Compound	Symmetry	Theory	Plasma frequency [eV]	Rms Fermi velocity [×10⁵ m/s]	Resistivity times mean free path [×10⁻¹⁶ Ω m²]	Lowest plasma frequency [eV]	Highest plasma frequency [eV]	Resistivity times mean free path along best axis [×10⁻¹⁶ Ω m²]
Ti<sub>6</sub>C<sub>3</sub>O<sub>2</sub>N	C2/m, No. 12	r2SCAN	4.29	4.80	13.6	3.15	4.88	11.0
Sn<sub>2</sub>TaNbS<sub>4</sub>	P-6m2, No. 187	r2SCAN	4.18	7.75	25.7	1.42	5.02	18.5